Calculated properties

Within r²SCAN, Ga<sub>2</sub>SbAsSe<sub>2</sub> (Pbam) is found to have an atomic volume of 27 A^3/atom.
Va<sub>S</sub> (q = 0) in BiSbS<sub>3</sub> (R3m) was studied in r2SCAN+rVV10, where its ΔM<sub>tot</sub> per vacancy equals 0.00 μB.